BaTiO3 [Amm2] (-1.6% biaxial strain in the (001) plane) was studied in GW (G0W0 from PBE), where its computed smallest direct gap equals 3.788 eV. As measured, unstrained BaTiO3 (tetragonal, P4mm) has a smallest direct gap of 3.13 eV (single crystal, 298 K, from k^2 extrapolation, optical absorption edge). Within r²SCAN+D3(BJ), WMo3S8 [Imm2] (-1% uniaxial strain along [001]) is found to have a computed smallest direct gap of 1.707 eV.